Mg3Cr2O8 (C2221) was studied in r²SCAN+U, where its mean Bader charge (Mg) equals 1.76 e, its mean Bader charge (Cr) equals 2.14 e and its mean Bader charge (O) equals -1.20 e.

Within r2SCAN, Na2CdSiO4 (I-4) is found to have a mean Bader charge (Na) of 0.88 e, a mean Bader charge (Cd) of 1.24 e, a mean Bader charge (Si) of 3.29 e and a mean Bader charge (O) of -1.57 e.

Within r²SCAN+U, Cu3Mn3Te2O16 (Cm) is found to have a mean Bader charge (Cu) of 1.34 e, a mean Bader charge (Mn) of 2.01 e, a mean Bader charge (Te) of 3.37 e and a mean Bader charge (O) of -1.05 e.

Within r2SCAN, TiFeIn5 (P4/mmm) is found to have a mean Bader charge (Ti) of 1.08 e, a mean Bader charge (Fe) of -0.09 e and a mean Bader charge (In) of -0.20 e.

Hf3Zr3FeAl2 (P-62m) was studied in r2SCAN, where its mean Bader charge (Hf) equals 0.78 e, its mean Bader charge (Zr) equals 0.92 e, its mean Bader charge (Fe) equals -2.17 e and its mean Bader charge (Al) equals -1.46 e.

MgSn3 (I4/mmm) was studied in r2SCAN, where its mean Bader charge (Mg) equals 1.45 e and its mean Bader charge (Sn) equals -0.48 e.

Ba2SrWO6 (Fm-3m) was studied in r2SCAN, where its mean Bader charge (Ba) equals 1.62 e, its mean Bader charge (Sr) equals 1.57 e, its mean Bader charge (W) equals 3.16 e and its mean Bader charge (O) equals -1.33 e.

LaNbO3(TeO3) (P-1) was studied in r2SCAN, where its mean Bader charge (La) equals 2.26 e, its mean Bader charge (Nb) equals 2.82 e, its mean Bader charge (Te) equals 2.39 e and its mean Bader charge (O) equals -1.25 e.

Within r2SCAN, MnRu2 (Cmcm) is found to have a mean Bader charge (Mn) of 0.57 e and a mean Bader charge (Ru) of -0.28 e.

ScNiGa2 (Cmcm) was studied in r2SCAN, where its mean Bader charge (Sc) equals 1.55 e, its mean Bader charge (Ni) equals -0.92 e and its mean Bader charge (Ga) equals -0.32 e.

Within r²SCAN+U, iron(II) ultraphosphate (P21/c) is found to have a mean Bader charge (Fe) of 1.64 e, a mean Bader charge (P) of 3.87 e and a mean Bader charge (O) of -1.56 e.

Within r2SCAN, La2RuZn (P21/m) is found to have a mean Bader charge (La) of 1.13 e, a mean Bader charge (Ru) of -1.54 e and a mean Bader charge (Zn) of -0.72 e.

Within r2SCAN, FeCo2Pd6 (C2/m) is found to have a mean Bader charge (Fe) of 0.69 e, a mean Bader charge (Co) of 0.34 e and a mean Bader charge (Pd) of -0.23 e.

Ba2GdNpO6 (Fm-3m) was studied in r²SCAN+U, where its mean Bader charge (Ba) equals 1.60 e, its mean Bader charge (Gd) equals 2.12 e, its mean Bader charge (Np) equals 2.64 e and its mean Bader charge (O) equals -1.33 e.

Within r2SCAN, ScFeNiP2 (I-4m2) is found to have a mean Bader charge (Sc) of 1.61 e, a mean Bader charge (Fe) of 0.16 e, a mean Bader charge (Ni) of -0.09 e and a mean Bader charge (P) of -0.84 e.

Within r²SCAN+rVV10, RaSiAs2 (I-42d) is found to have a mean Bader charge (Ra) of 1.39 e, a mean Bader charge (Si) of 1.08 e and a mean Bader charge (As) of -1.24 e.

TeSe2 (R-3m) was studied in r²SCAN+rVV10, where its mean Bader charge (Te) equals 0.89 e and its mean Bader charge (Se) equals -0.44 e.

Within r2SCAN, BaSrGaAl (Amm2) is found to have a mean Bader charge (Ba) of 1.09 e, a mean Bader charge (Sr) of 1.28 e, a mean Bader charge (Ga) of -1.82 e and a mean Bader charge (Al) of -0.55 e.

Within r2SCAN, LiSrC3O3N3 (C2/c) is found to have a mean Bader charge (Li) of 0.90 e, a mean Bader charge (Sr) of 1.69 e, a mean Bader charge (C) of 1.85 e, a mean Bader charge (O) of -1.35 e and a mean Bader charge (N) of -1.36 e.

Within r2SCAN, Pd12In3Ge (P4/mmm) is found to have a mean Bader charge (Pd) of -0.25 e, a mean Bader charge (In) of 0.85 e and a mean Bader charge (Ge) of 0.50 e.

Within r2SCAN, NbFe4Co (F-43m) is found to have a mean Bader charge (Nb) of 1.12 e, a mean Bader charge (Fe) of -0.25 e and a mean Bader charge (Co) of -0.11 e.

PbYb2Se4 (Pnma) was studied in r²SCAN+rVV10, where its mean Bader charge (Pb) equals 1.04 e, its mean Bader charge (Yb) equals 1.76 e and its mean Bader charge (Se) equals -1.14 e.

Zr2Zn3Ga3 (Pmmm) was studied in r2SCAN, where its mean Bader charge (Zr) equals 1.29 e, its mean Bader charge (Zn) equals -0.33 e and its mean Bader charge (Ga) equals -0.53 e.

Within r2SCAN, ZnGaAl3 (P21/m) is found to have a mean Bader charge (Zn) of -0.63 e, a mean Bader charge (Ga) of -0.59 e and a mean Bader charge (Al) of 0.41 e.